{"formula": "dried amorphous SiO2 surface with strained, exposed Si and a free OH density of 1.4 nm⁻²", "case": "surface O atom (bonded to Si, and to Xe of the adsorbate; 0.8 Å below the adsorbate-free surface's top heavy atom) beside reacted XeF2 (split into FXe (on O) and F (on Si)), coverage 0.69 per nm²", "xc": "PBEsol ΔSCF on r²SCAN+rVV10 geometries", "remark": "its lab check passed, but had no case like this; one small patch, and a learned potential made the glass; the surface is metastable, as it has a lower form; other products may be lower", "O 1s binding energy (referenced to the vacuum level of the adsorbate-free surface, calibrated to one measured line) [eV]": 537.53, "O 1s core-level shift with respect to the substrate line [eV]": -0.65}